Simulation summary

crystal  space group  system  theory  remark  result
monoclinic HfO<sub>2</sub>  -  point defect Hf<sub>i</sub>, charge +1, spin 1/2, about C1 symmetry, nucleus: O with 4 Hf at 2.11 to 2.25 Å, 3.35 Å from the atom with the most spin  r2SCAN on HSE06 geometries  -  ¹⁷O quadrupole coupling constant -0.92 MHz; spin density integrated over the atom's Voronoi cell 0.049 electrons
α-Al<sub>2</sub>O<sub>3</sub>  #167  point defect La<sub>Al</sub>, charge +1, spin 1/2, about C1 symmetry, nucleus: O with 3 Al at 1.86 to 1.95 Å, 1 O at 2.08 Å and 1 La at 2.22 Å, 2.08 Å from the atom with the most spin  r2SCAN on HSE06 geometries  -  ¹⁷O quadrupole coupling constant -4.94 MHz; spin density integrated over the atom's Voronoi cell 0.353 electrons
α-quartz SiO<sub>2</sub>  -  Ga<sub>Si</sub>–H<sub>i</sub> pair, charge -1, spin 1/2, about C1 symmetry, nucleus: O with 1 Si at 1.59 Å, 1 H at 1.66 Å and 1 Ga at 1.93 Å, 1.93 Å from the atom with the most spin  PBEsol on HSE06 geometries  this charge is never the stable one; the sign means little, as η is near 1  ¹⁷O quadrupole coupling constant 3.44 MHz
ZnGaInO<sub>4</sub>  #10  point defect V<sub>Ga</sub>, Ga and Zn ordered in rows, charge -2, spin 1/2, about Cs symmetry, nucleus: O with 2 Ga at 1.91 Å and 1 Zn at 1.99 Å, 2.59 Å from the atom with the most spin, mean of 2 alike  r2SCAN on HSE06 geometries  this charge is never the stable one; a lower, rearranged state exists; the state is in doubt  ¹⁷O quadrupole coupling constant 4.60 MHz; spin density integrated over the atom's Voronoi cell 0.045 electrons